Computed values

According to HSE06, palladium(II) sulfite [P21/m, #11] has a calculated minimum direct energy gap of 2.70 eV.
At the r2SCAN+rVV10 level, Ni2Ir [Cmcm, #63] (remark: the magnetic order is undecided) shows a max. atomic moment of 0.78 μ_B, a spontaneous magnetization of 0.60 T, a Fermi-level spin polarization magnitude of 29 % and a ferromagnetic stabilization energy relative to the lowest competing magnetic order of 3 meV per magnetic atom.
At the r2SCAN level, CdIn2F4 [I4/mmm, #139] shows a r2SCAN high-frequency relative permittivity of 7.39.
At the G0W0 with spin-orbit coupling level, R-Nb2O5 [C2/m] shows a calculated band gap of 4.09 eV. Measurements on Nb2O5 (phase not stated) find a band gap of 3.4 eV (n-type).
At the r2SCAN level, ordered Ge0.875Si0.125 [P-43m, #215] shows an elastic shear modulus of 57 GPa and a Young's modulus of 137 GPa.
According to r2SCAN, LiScS2 [R-3m, #166] has an E_f of -2.03 eV per atom.
According to r2SCAN, HoGaO3 [Pnma, #62] (remark: 4f levels left out) has a calculated minimum direct energy gap of 4.79 eV.
At the a search for hops corrected in HSE06 (with a learned potential, which alone relaxed some or all structures) level, Ga4V2O9 [P-3c1, #165] shows a HSE06 3D percolation barrier for interstitial H migration of 0.879 eV.
According to HSE06, Al2Ge2O7 [P-31m, #162] has a calculated band gap of 5.82 eV.
According to r2SCAN+rVV10, Ti3PdZn2 [P4/mmm, #123] has a mean specific surface energy of the Wulff polyhedron of 2.08 J/m2, a flatness of the crystal's equilibrium form of 1, a crystal elongation from the Wulff construction of 1.03 and an E_form (5 nm NP) of -0.090 eV per atom.
According to r2SCAN+rVV10, Ac3InS6 [Cmc21, #36] has an elastic shear modulus of 21 GPa and a Young's modulus of 57 GPa.
At the HSE06, as a correction to r2SCAN level, the (010) surface of SbAsSe3 [P21/c, #14] shows an ionisation energy calculated with HSE06 of 5.76 eV and an EA (HSE06) of 3.74 eV.